Simulation summary

According to PET-OMat-S (machine-learned potential), Ru substituting for Fe in Ti2FeIr (Fm-3m) (1 in 8) has a substitution energy E_sub of -0.58 eV.